DFT results

formula	system	functional	remark	result
amorphous SiO2 surface bearing 4.1 OH groups per nm²	MoO2Cl2 adsorbed on a full inhibitor layer of HCOOH (bound by HCOOH + OH* → CHO2* + H2O; 4.1 per nm²), less one molecule per cell,, 1.45 nm² slab cell, gas phase at 10 Pa	transition-state theory on rev-vdW-DF2//r2SCAN+rVV10	not checked against measurements; one patch of a glass that a learned potential made; the slab has a lower form; with estimated vibrations	log10 of the equilibrium fractional coverage by the intact molecule, ignoring reactions (400 °C) -7.5
amorphous Si3N4 film surface with NH2 and NH site densities of 4.3 and 4.3 nm⁻², respectively	SiCl4 adsorbed, 1.16 nm² slab cell, gas phase at 10 Pa	transition-state theory on rev-vdW-DF2//r2SCAN+rVV10	not checked against measurements; includes a surface proton's move; one patch of a glass that a learned potential made; the slab has a lower form	log10 of the equilibrium fractional coverage by the intact molecule, ignoring reactions (250 °C) -4.2
clean Ru(0001) surface	tricarbonyl(2,3-dimethylbutadiene)ruthenium adsorbed on a full inhibitor layer of (dimethylamino)trimethylsilane (bound by SiMe3(NMe2) → SiC5H14N* + ½ H2; 1.9 per nm²), less one molecule per cell,, 1.57 nm² slab cell, gas phase at 10 Pa	transition-state theory on rev-vdW-DF2//r2SCAN+rVV10	not checked against measurements; with estimated vibrations	log10 of the equilibrium fractional coverage by the intact molecule, ignoring reactions (250 °C) 0.0